Simulation summary

According to GGA-PBE, TiTaAl$_2$ (space group P3m1) has a DOS within ~0.4 eV of E$_F$ of 0.838 states/eV per atom.

At the WC level, TiCo$_2$ (space group P6$_3$/mmc) shows a DOS within ~0.4 eV of E$_F$ of 1.383 states/eV per atom, a spin polarization near the Fermi level of -7.53 % and a largest local magnetic moment (spin contribution) of 0.448 Bohr magnetons.